Computed values

With PBEsol ΔSCF on r²SCAN+rVV10 geometries, we obtain for a C atom (in C5HCuF6O2; bonded to O and 2 C; one of 2 alike) of the adsorbed product of the step O-H* + Cu(hfac)2 → O-Cu(hfac)* + Hhfac on silanol-terminated SiO₂ (α-cristobalite, (101) face) with 4.9 single ≡Si–OH sites per nm² (coverage 0.61 per nm²) (remark: its lab check passed, but had no case like this; the product may have lower forms; less sure, as electrons probably drifted into a level that the hole pulls down) a C 1s binding energy (referenced to the vacuum level of the adsorbate-free surface, calibrated to one measured line) of 293.52 eV.